Simulation summary

compound & space group & theory & E_f [eV atom⁻¹] \\
\hline
Ba2MnReO6 & R-3m & DFT-r2SCAN & -2.48 \\
trigonal PbCdSe₂ & P3m1 & r2SCAN+rVV10 & -0.65 \\